We ran HSE06 on triclinic Ti3ZrB2 in P-1, triclinic (+0.75% equibiaxial strain in (100)) and found that its mean density of states in a window of roughly ±0.4 eV centred on EF is 0.443 states/eV per atom, its strain energy is 1.793 meV per atom and its mean biaxial stress (tension positive) is 2.665 GPa.
We ran r2SCAN on orthorhombic Ni4PdPtRu2 in Pmm2, orthorhombic and found that its mean density of states in a window of roughly ±0.2 eV centred on EF is 1.612 states/eV per atom.
When trigonal AlGa2PAs2 in P3m1, trigonal is calculated with MACE-MPA-0 (machine-learned potential), the VRH shear modulus G is 38.16 GPa, the Hill Young's modulus EH is 98.23 GPa, the elastic modulus C11 is 136.2 GPa, the elastic modulus C12 is 52.37 GPa, the elastic modulus C13 is 43.25 GPa and the elastic modulus C33 is 142.5 GPa.
When triclinic AuAgSrSiTe3Se in P1, triclinic is calculated with HSE06, the ΔEf is -0.64 eV atom⁻¹.
We ran HSE06 on monoclinic ZnNaRbSe2 in C2/c, monoclinic and found that its calculated Eg (direct) is 2.816 eV.
When Mo5Pd in P4/mmm is calculated with PBEsol, the cell volume per atom is 15.3 A^3/atom.
We ran r2SCAN on Ba2LaNbO6 in C2/m (+3% shear strain between [010] and [100]) (remark: doubtful) and found that its average electron effective mass is 0.83 m_0.
When orthorhombic Al2ZnNi5 in Cmmm, orthorhombic is calculated with PET-OMat-S (machine-learned potential), the bulk modulus is 170 GPa.
We ran optPBE-vdW on thortveitite-type manganese pyroarsenate (magnetic ordering: ferromagnetic) (remark: doubtful: it includes the strain energy of another functional's geometry) and found that its ΔEf is -1.43 eV atom⁻¹.
When tetragonal GaAl2N2As in I4mm, tetragonal is calculated with PBEsol, the cell volume per atom is 12.5 A^3/atom.
We ran LDA on monoclinic In3NAsSb in Cm, monoclinic (ordered Cm structure with 67% unlike-atom pairs) (remark: doubtful: it includes the strain energy of another functional's geometry) and found that its configurational energy relative to the ordered Cm structure containing 33% unlike pairs is -68.53 meV per atom.
We ran MVS on face-centered cubic gold (-1.5% equibiaxial strain in (111)) and found that its mean density of states in a window of roughly ±0.2 eV centred on EF is 0.256 states/eV per atom and its average Fermi velocity is 14.87 10⁵ m/s.
When tetragonal ScSiGeTaO8 in I-4m2, tetragonal is calculated with r2SCAN+rVV10, the calculated Eg (direct) is 4.588 eV.
We ran LDA on monoclinic C6H4BCl3N2Te in C2/m, monoclinic and found that its average electron effective mass is 2.13 m_0.
When BaFePtO6 in P-31c (spins alternating (0001) planes) is calculated with rSCAN (remark: doubtful), the mean density of states in a window of roughly ±0.4 eV centred on EF is 0.541 states/eV per atom.
We ran r2SCAN on tetragonal In2AuNi5 in I4/mmm, tetragonal (in the CoNi5In2 lattice) and found that its mean density of states in a window of roughly ±0.2 eV centred on EF is 0.652 states/eV per atom, its spin polarization around the Fermi energy is -61.28 %, its VRH shear modulus G is 82.46 GPa, its Hill Young's modulus EH is 220.2 GPa, its elastic modulus C11 is 366.6 GPa and its elastic modulus C12 is 128.3 GPa.
We ran r2SCAN+SOC on cubic Ir3Ru in Pm-3m, cubic (in the FeIr3 lattice) and found that its mean density of states in a window of roughly ±0.2 eV centred on EF is 0.914 states/eV per atom.
When Hf2Br5Cl in Amm2 is calculated with r2SCAN+D3(BJ), the ΔEf is -1.76 eV atom⁻¹.
Experimentally, unstrained HgO (Pnma) has a band gap of 2.19 eV (photoconductivity). We ran r2SCAN+D3(BJ) on orthorhombic mercury(II) oxide (uniaxial ε_[010] = -2.4%, ε⊥ = 0) and found that its calculated electronic band gap is 1.26 eV.
When tetragonal RhCoZrMg in P-42m, tetragonal (in the MgZrRuRh lattice) is calculated with r2SCAN, the mean nearest-neighbour distance is 2.736 angstrom and the average nearest-neighbor distance at the 8-coordinate Co site is 2.754 angstrom.
We ran SevenNet-l3i5 (machine-learned potential) on tetragonal CoIr2MgC in P4/mmm, tetragonal and found that its bulk modulus is 220 GPa.
We ran LDA on triclinic BiSn2SbTe5 in P1, triclinic (ordered P1 structure with 33% unlike-atom pairs) (remark: doubtful: it includes the strain energy of another functional's geometry) and found that its energy relative to the Cm ordering is -0.428 meV per atom.
We ran PBEsol on rhombohedral CoFeTi2Sb2 in R3m, rhombohedral and found that its ΔEf is -0.54 eV atom⁻¹.
We ran r2SCAN-L on HfCuIn in P-62m and found that its mean density of states in a window of roughly ±0.2 eV centred on EF is 0.334 states/eV per atom.